## HCl adsorbed on the Ru/Si-terminated (110) facet of RuSi with CsCl-type structure at an Cl precoverage of 7.2 per nm², 0.97 nm² of surface per periodic cell
rev-vdW-DF2 results
remark: an adsorbed state may be short-lived
net Bader charge on the adsorbate: -0.04 e
work function change on adsorption: 0.10 eV
highest harmonic wavenumber of the adsorbate: 2350 cm-1

## CH2CCH on Al-terminated Ni2Al3(10-11)
rev-vdW-DF2 results
net Bader charge on the adsorbate: -2.36 e
work function change on adsorption (one adsorbate per 1.21 nm²): -0.04 eV
highest harmonic wavenumber of the adsorbate: 3044 cm-1

## Al(acac) adsorbed on Al-terminated NiAl(100), acac: acetylacetonate
rev-vdW-DF2 results
net Bader charge on the adsorbate: -1.65 e
work function change on adsorption (one adsorbate per 1.0 nm²): -0.62 eV
highest harmonic wavenumber of the adsorbate: 3054 cm-1

## adsorbed CH2 on TMS-capped α-cristobalite SiO2(101), 2.4 O-TMS/nm² and 2.4 OH/nm², molecular adsorbate, areal density 0.61 nm⁻²
r²SCAN+rVV10 results
remark: distant slab atoms move, so it may depend on the cell's size; one of several forms of this termination; at best metastable, as a reacted form is lower in r2SCAN+rVV10
net Bader charge on the adsorbate: 0.03 e
vacuum level shift on adsorption: -0.03 eV
magnitude of the adsorbate's Hirshfeld spin moment: 1.81 μB